Simulation summary

Calculations on ScZrTe3 in Imm2, orthorhombic with r2SCAN yield a formation enthalpy of -1.2 eV per atom. With r2SCAN, we obtain for Ru2TiSi in Fm-3m, cubic a formation enthalpy of -1.0 eV per atom. Calculations on RbBa2Bi2O7 in I4/mmm with r2SCAN yield a formation enthalpy of -1.9 eV per atom. Calculations on YCuSn in P63mc, hexagonal with r2SCAN yield a formation enthalpy of -0.7 eV per atom. With r2SCAN, we obtain for half-Heusler HfIrSb in F-43m, cubic a formation enthalpy of -1.0 eV per atom. With r2SCAN, we obtain for IrBe5 in F-43m, cubic a formation enthalpy of -0.4 eV per atom. Calculations on BiGeTe3 in R-3 with r2SCAN yield a formation enthalpy of -0.2 eV per atom. With HSE06, we obtain for Cs2Si2O3Se2 in P-43m, cubic a formation enthalpy of -2.0 eV per atom. With r²SCAN+rVV10, we obtain for Ca3NdTbTe2Se3 in R3m, rhombohedral a formation enthalpy of -2.1 eV per atom. Calculations on Ti2Ru4BeSi in I41/amd with r2SCAN yield a formation enthalpy of -0.7 eV per atom. With r²SCAN+rVV10, we obtain for TcGa2Ge in Cmce a formation enthalpy of 0.0 eV per atom. Calculations on Ni4SiB in Pnma, orthorhombic with r2SCAN yield a formation enthalpy of -0.4 eV per atom. Calculations on Nb5MoInSn in Pmm2 with r2SCAN yield a formation enthalpy of -0.1 eV per atom. Calculations on RhTeI in R3m with HSE06+D3 yield a formation enthalpy of -0.5 eV per atom. Calculations on C7H12 in P-1, triclinic with HSE06+D3 yield a formation enthalpy of -0.1 eV per atom. With r²SCAN+rVV10, we obtain for GePo in P213, cubic a formation enthalpy of 0.1 eV per atom. When LiAl (Fd-3m) is measured, the formation enthalpy is -13 kcal/mol (298 K). Calculations on beta-LiAl in Fd-3m with r2SCAN yield a formation enthalpy of -0.2 eV per atom. With r2SCAN, we obtain for Bi2MnTiO6 in P21, monoclinic a formation enthalpy of -2.0 eV per atom. With r²SCAN+rVV10, we obtain for Sr3Rh in C2/m, monoclinic a formation enthalpy of -0.1 eV per atom. Experimentally, MgTe (phase not stated) has a formation enthalpy of -50 kcal/mol (298 K). Calculations on rock-salt MgTe with r²SCAN+rVV10 yield a formation enthalpy of -1.0 eV per atom. Calculations on Th5As4Se in I4/m, tetragonal with PBEsol yield a formation enthalpy of -1.4 eV per atom. In the lab, GaSe (phase not stated) shows a formation enthalpy of -35 kcal/mol (298 K, combustion calorimetry). With HSE06+D3, we obtain for beta-GaSe in P63/mmc, hexagonal a formation enthalpy of -0.7 eV per atom. With HSE06, we obtain for Os3Al2Ge2Si in P-4n2, tetragonal a formation enthalpy of -0.4 eV per atom. In experiments on BaZrO3 (Pm-3m), the formation enthalpy is -1769 kJ/mol (cubic, 298 K). With PBEsol, we obtain for cubic BaZrO3 in Pm-3m, cubic a formation enthalpy of -3.4 eV per atom.